[r²SCAN on r²SCAN+rVV10 geometries] α-cristobalite SiO2(101) with 4.9 single silanols per nm², O atom (in C2H5Cl2HfO2; bonded to H, C and Hf) of the adsorbed product of the step O-HfCl3* + glycol → O-HfCl2(OCH2CH2OH)* + HCl (earlier: HfCl4 binds at O-H and loses Cl as HCl), coverage 0.61 per nm² (remark: the product may have lower forms): Bader atomic charge q(O) in the electronic ground state = -1.19 e, Bader charge of O with the core hole (hole charge included) = -0.88 e, adsorbate Bader electron gain in the core-hole state (overstates charge transfer) = 0.13